DFT results

The reaction [C5H7O2]* + Hf(MeCp)2Me(OMe) → Me* + [C5H7O2]Hf(MeCp)2(OMe)* (Hf(MeCp)2Me(OMe) = methoxo(methyl)bis(methylcyclopentadienyl)hafnium) at a full inhibitor layer of acetylacetone (enol) (bound by Hacac + OH* → C5H7O2* + H2O; 3.3 per nm²), less one molecule per cell, on amorphous HfO2 with 6.7 OH/nm² (1.19 nm² of surface per supercell) was studied in HSE06-D3(BJ)//r²SCAN+rVV10 (remark: not checked against measurements; one patch of a glass that a learned potential made), where its transition-state level, with the zero of energy at the separated reactants equals 1.49 eV and its surface reaction barrier starting from the adsorbed state equals 2.42 eV. Within HSE06 on r²SCAN geometries, an O atom (bonded to 2 Ga and 1 Zn; 2.97 Å from the defect) at an O vacancy holding one H (charge +1; as H on metal; the missing O was bonded to 2 In and 2 Zn; nearest metals In at 2.0 Å, Zn at 2.2 Å, In at 2.2 Å, Zn at 2.3 Å and Ga at 3.4 Å) in low-density amorphous InGaZnO4 (5.24 g/cm³) (remark: such values missed their lab check; a learned potential made the glass) is found to have a ¹⁷O C_Q of 4.31 MHz. Within PBEsol ΔSCF on r²SCAN+rVV10 geometries, a surface Al atom (bonded to 5 O, and to O of the adsorbate; 2.0 Å below the adsorbate-free surface's top heavy atom) beside intact adsorbed butanal on amorphous Al2O3 with 7.2 OH per nm² (coverage 0.90 per nm²) (remark: one small patch, and a learned potential made the glass; the surface is metastable, as it has a lower form) is found to have an Al 2p3/2 BE shift from the substrate signal of 0.60 eV. Within r²SCAN+rVV10, RuCpEt(CO)2 adsorbed on amorphous SiO2 with 4.1 Si-CH3 per nm² (adsorbed as the whole molecule, 0.69 per square nanometre) (remark: not checked against measurements; one small patch, and a learned potential made the glass) is found to have an adsorption energy (negative if bound) of -0.61 eV.